- SnRhZr (P$\bar{6}$2c), at the r2SCAN equilibrium geometry: DFT-r2SCAN ballistic-limit conductance per cross-sectional area, current crossing the (0001) plane 0.363 ×10¹⁵ S/m², ballistic-limit conductance per cross-sectional area, current crossing the (10$\bar{1}$0) plane 0.111 ×10¹⁵ S/m², ballistic-limit conductance per cross-sectional area, current crossing the (11$\bar{2}$0) plane 0.114 ×10¹⁵ S/m², ballistic-limit conductance per cross-sectional area, current crossing the (10$\bar{1}$1) plane 0.249 ×10¹⁵ S/m²
- rock-salt ScBi (Fm-3m), r2SCAN structure: r²SCAN + SOC (remark: without dispersion, so weakly bound layers or chains may lie too far apart) ballistic-limit conductance per cross-sectional area, current crossing the (001) plane 0.155 ×10¹⁵ S/m², ballistic-limit conductance per cross-sectional area, current crossing the (110) plane 0.159 ×10¹⁵ S/m², ballistic-limit conductance per cross-sectional area, current crossing the (111) plane 0.163 ×10¹⁵ S/m²
- CoW$_3$B$_3$ (Cmcm), structure optimized with r2SCAN, axes chosen so that c > b > a: DFT-HSE06 ballistic-limit conductance per cross-sectional area, current crossing the (001) plane 0.454 ×10¹⁵ S/m², ballistic-limit conductance per cross-sectional area, current crossing the (100) plane 0.371 ×10¹⁵ S/m², ballistic-limit conductance per cross-sectional area, current crossing the (010) plane 0.297 ×10¹⁵ S/m², ballistic-limit conductance per cross-sectional area, current crossing the (110) plane 0.366 ×10¹⁵ S/m², ballistic-limit conductance per cross-sectional area, current crossing the (101) plane 0.378 ×10¹⁵ S/m², ballistic-limit conductance per cross-sectional area, current crossing the (011) plane 0.371 ×10¹⁵ S/m²
- LuPd2Si2 (I4/mmm): DFT-PBEsol (remark: not checked against measurements) ballistic-limit conductance per cross-sectional area, current crossing the (001) plane 0.856 ×10¹⁵ S/m², ballistic-limit conductance per cross-sectional area, current crossing the (100) plane 0.598 ×10¹⁵ S/m², ballistic-limit conductance per cross-sectional area, current crossing the (110) plane 0.570 ×10¹⁵ S/m², ballistic-limit conductance per cross-sectional area, current crossing the (101) plane 0.655 ×10¹⁵ S/m², ballistic-limit conductance per cross-sectional area, current crossing the (111) plane 0.597 ×10¹⁵ S/m², direction-averaged specific Sharvin conductance 0.697 ×10¹⁵ S/m²
- D022 vanadium trialuminide, D0_22 structure: LAK (remark: not checked against measurements) ballistic-limit conductance per cross-sectional area, current crossing the (001) plane 0.0977 ×10¹⁵ S/m², ballistic-limit conductance per cross-sectional area, current crossing the (100) plane 0.0683 ×10¹⁵ S/m², ballistic-limit conductance per cross-sectional area, current crossing the (110) plane 0.0648 ×10¹⁵ S/m², ballistic-limit conductance per cross-sectional area, current crossing the (101) plane 0.0761 ×10¹⁵ S/m², ballistic-limit conductance per cross-sectional area, current crossing the (111) plane 0.0706 ×10¹⁵ S/m², direction-averaged specific Sharvin conductance 0.0797 ×10¹⁵ S/m²
- ZrRhGe (Pnma), r2SCAN structure, axes b < a < c: LAK ballistic-limit conductance per cross-sectional area, current crossing the (001) plane 0.461 ×10¹⁵ S/m², ballistic-limit conductance per cross-sectional area, current crossing the (100) plane 0.356 ×10¹⁵ S/m², ballistic-limit conductance per cross-sectional area, current crossing the (010) plane 0.460 ×10¹⁵ S/m², ballistic-limit conductance per cross-sectional area, current crossing the (110) plane 0.439 ×10¹⁵ S/m², ballistic-limit conductance per cross-sectional area, current crossing the (101) plane 0.415 ×10¹⁵ S/m², ballistic-limit conductance per cross-sectional area, current crossing the (011) plane 0.480 ×10¹⁵ S/m²
- SnRhY (P$\bar{6}$2m), at the r2SCAN equilibrium geometry: DFT-HSE06 ballistic-limit conductance per cross-sectional area, current crossing the (0001) plane 0.445 ×10¹⁵ S/m², ballistic-limit conductance per cross-sectional area, current crossing the (10$\bar{1}$0) plane 0.293 ×10¹⁵ S/m², ballistic-limit conductance per cross-sectional area, current crossing the (11$\bar{2}$0) plane 0.297 ×10¹⁵ S/m², ballistic-limit conductance per cross-sectional area, current crossing the (10$\bar{1}$1) plane 0.418 ×10¹⁵ S/m²
- Rh$_5$Ca$_2$B$_4$ (Fmmm), structure optimized with r2SCAN, axes chosen so that c > b > a: DFT-r2SCAN ballistic-limit conductance per cross-sectional area, current crossing the (001) plane 0.426 ×10¹⁵ S/m², ballistic-limit conductance per cross-sectional area, current crossing the (100) plane 0.414 ×10¹⁵ S/m², ballistic-limit conductance per cross-sectional area, current crossing the (010) plane 0.376 ×10¹⁵ S/m², ballistic-limit conductance per cross-sectional area, current crossing the (110) plane 0.413 ×10¹⁵ S/m², ballistic-limit conductance per cross-sectional area, current crossing the (101) plane 0.418 ×10¹⁵ S/m², ballistic-limit conductance per cross-sectional area, current crossing the (011) plane 0.422 ×10¹⁵ S/m²
- PdY (Cmcm): DFT-HSE06 (remark: not checked against measurements) ballistic-limit conductance per cross-sectional area, current crossing the (111) plane 0.659 ×10¹⁵ S/m², direction-averaged specific Sharvin conductance 0.593 ×10¹⁵ S/m²
- TiCu4 (Pnma), r2SCAN structure, axes b < a < c: LAK ballistic-limit conductance per cross-sectional area, current crossing the (001) plane 0.399 ×10¹⁵ S/m², ballistic-limit conductance per cross-sectional area, current crossing the (100) plane 0.436 ×10¹⁵ S/m², ballistic-limit conductance per cross-sectional area, current crossing the (010) plane 0.574 ×10¹⁵ S/m², ballistic-limit conductance per cross-sectional area, current crossing the (110) plane 0.521 ×10¹⁵ S/m², ballistic-limit conductance per cross-sectional area, current crossing the (101) plane 0.428 ×10¹⁵ S/m², ballistic-limit conductance per cross-sectional area, current crossing the (011) plane 0.551 ×10¹⁵ S/m²
- β-thallium metal, at the r2SCAN equilibrium geometry: DFT-HSE06 (remark: the lattice has imaginary phonons at 295 K in one or more functionals) ballistic-limit conductance per cross-sectional area, current crossing the (001) plane 0.757 ×10¹⁵ S/m², ballistic-limit conductance per cross-sectional area, current crossing the (110) plane 0.804 ×10¹⁵ S/m², ballistic-limit conductance per cross-sectional area, current crossing the (111) plane 0.762 ×10¹⁵ S/m²
- Al$_2$NiLu (Cmcm), after r2SCAN structural relaxation, unit cell with a < c < b: LAK ballistic-limit conductance per cross-sectional area, current crossing the (001) plane 0.332 ×10¹⁵ S/m², ballistic-limit conductance per cross-sectional area, current crossing the (100) plane 0.551 ×10¹⁵ S/m², ballistic-limit conductance per cross-sectional area, current crossing the (010) plane 0.372 ×10¹⁵ S/m², ballistic-limit conductance per cross-sectional area, current crossing the (110) plane 0.546 ×10¹⁵ S/m², ballistic-limit conductance per cross-sectional area, current crossing the (101) plane 0.504 ×10¹⁵ S/m², ballistic-limit conductance per cross-sectional area, current crossing the (011) plane 0.385 ×10¹⁵ S/m²
- Rh$_2$LiGe (Fm$\bar{3}$m), at the r2SCAN equilibrium geometry: r²SCAN + SOC ballistic-limit conductance per cross-sectional area, current crossing the (001) plane 0.694 ×10¹⁵ S/m², ballistic-limit conductance per cross-sectional area, current crossing the (110) plane 0.671 ×10¹⁵ S/m², ballistic-limit conductance per cross-sectional area, current crossing the (111) plane 0.679 ×10¹⁵ S/m²
- Zn$_5$Ba (Cmcm), r2SCAN-relaxed structure, c < b < a: DFT-HSE06 ballistic-limit conductance per cross-sectional area, current crossing the (001) plane 0.449 ×10¹⁵ S/m², ballistic-limit conductance per cross-sectional area, current crossing the (100) plane 0.327 ×10¹⁵ S/m², ballistic-limit conductance per cross-sectional area, current crossing the (010) plane 0.378 ×10¹⁵ S/m², ballistic-limit conductance per cross-sectional area, current crossing the (110) plane 0.357 ×10¹⁵ S/m², ballistic-limit conductance per cross-sectional area, current crossing the (101) plane 0.433 ×10¹⁵ S/m², ballistic-limit conductance per cross-sectional area, current crossing the (011) plane 0.431 ×10¹⁵ S/m²
- Ir$_3$ZrB$_4$ (P6$_3$/m), at the r2SCAN equilibrium geometry: LAK ballistic-limit conductance per cross-sectional area, current crossing the (0001) plane 0.530 ×10¹⁵ S/m², ballistic-limit conductance per cross-sectional area, current crossing the (10$\bar{1}$0) plane 0.300 ×10¹⁵ S/m², ballistic-limit conductance per cross-sectional area, current crossing the (11$\bar{2}$0) plane 0.300 ×10¹⁵ S/m², ballistic-limit conductance per cross-sectional area, current crossing the (10$\bar{1}$1) plane 0.491 ×10¹⁵ S/m²
- Pt$_2$ScSi (Cmcm), after r2SCAN structural relaxation, unit cell with a < c < b: r²SCAN + SOC ballistic-limit conductance per cross-sectional area, current crossing the (111) plane 0.411 ×10¹⁵ S/m²